[DFT (r2SCAN)] K₃OsO₆H₂ (P2₁/m): mean electron mass = 24.00 m_e
[DFT (r2SCAN)] TlN₂O₆ (P1): mean electron mass = 3.10 m_e
[DFT (r2SCAN)] Eu2ClF3 (P-4m2): mean electron mass = 0.50 m_e
[DFT (r2SCAN)] Na₃HPo (Pm3̄m): mean electron mass = 0.26 m_e
[r2SCAN+rVV10] SmNd₂Li₃Te₆ (C2/m): mean electron mass = 0.38 m_e
[r2SCAN+rVV10] C₃H₂AgN₃O₂ (P2₁/c): mean electron mass = 3.50 m_e
[DFT (r2SCAN)] strontium magnesium fluoride (SrMgF₄) (Cmc2₁): mean electron mass = 0.58 m_e
[DFT (r2SCAN)] Sr2CuCrO3S (P4/nmm): mean electron mass = 3.20 m_e
[DFT (r2SCAN)] Al₂CdGeO₆ (C2/c): mean electron mass = 0.39 m_e
[r2SCAN+rVV10] WLiNaS₄ (Cmcm): mean electron mass = 1.50 m_e
[r2SCAN+U] TiMg₃₀CuO₃₂ (P4/mmm): mean electron mass = 22.00 m_e
[DFT (r2SCAN)] samarium scandate (SmScO₃) (Pnma): mean electron mass = 2.30 m_e
[r2SCAN+rVV10] BiNa₂K₄As (P6̄m2): mean electron mass = 0.13 m_e
[DFT (r2SCAN)] Sr3Al2O6 (I4/mmm): mean electron mass = 0.68 m_e
[r2SCAN+rVV10] BiCa₃As (Pmmn): mean electron mass = 0.53 m_e
[r2SCAN+rVV10] TcCu₂Cl₆ (R3̄): mean electron mass = 3.40 m_e
[DFT (r2SCAN)] Pt₃Ba₄O₉ (P1): mean electron mass = 2.70 m_e
[DFT (r2SCAN)] KFeScS3 (P21/m): mean electron mass = 19.00 m_e
[DFT (r2SCAN)] TcLa₃O₇ (Cmcm): mean electron mass = 4.80 m_e
[r2SCAN+U] CaBiNiO5 (P21/c): mean electron mass = 3.30 m_e
[DFT (r2SCAN)] Na3Mg2H7 (I4/mmm): mean electron mass = 0.60 m_e
[DFT (r2SCAN)] Ga2PoS4 (I4/m): mean electron mass = 0.44 m_e
[r2SCAN+rVV10] Sc₃SeI₄Cl₃ (P3m1): mean electron mass = 1.90 m_e
[r2SCAN+rVV10] PbRbSbBr₆ (P312): mean electron mass = 0.75 m_e
[r2SCAN+rVV10] BaB₂Se₄ (Cc): mean electron mass = 1.30 m_e
[DFT (r2SCAN)] HfP2O7 (Pa-3): mean electron mass = 1.10 m_e
[DFT (r2SCAN)] MgSnN2 (Pna21): mean electron mass = 0.19 m_e
[r2SCAN+U] BiMgCo3O8 (R-3m): mean electron mass = 1.10 m_e
[DFT (r2SCAN)] InBeRbF₄ (P2₁/m): mean electron mass = 0.95 m_e
[DFT (r2SCAN)] AlBiCa₂O₆ (P2₁/c): mean electron mass = 0.75 m_e
[r2SCAN+rVV10] WSe₆AtCl₆ (P1̄): mean electron mass = 3.40 m_e
[r2SCAN+rVV10] C₈H₂₀AgBiI₅N (P1̄): mean electron mass = 3.10 m_e